First-principles data

## monoclinic K2MgGeS4 [C2], Si_Ge defect, sublattice concentration 1/4
DD-r2SCANH results
computed largest gap near EF: 5.183 eV
computed energy separation between the highest filled and lowest empty states: 5.183 eV